## baddeleyite-type HfO2, Co on the Hf site (Co_Hf), charge -1, spin 2, about C1 symmetry, nucleus: Hf with 7 O at 2.04 to 2.26 Å, 3.81 Å from the atom with the most spin
PBEsol on HSE06 geometries results
remark: hardly checked against measurements for such a metal; the isotropic part lacks core polarization
isotropic ¹⁷⁷Hf hyperfine coupling a: 7.22 MHz
axial ¹⁷⁷Hf hyperfine coupling b (A∥ = a + 2b): 0.58 MHz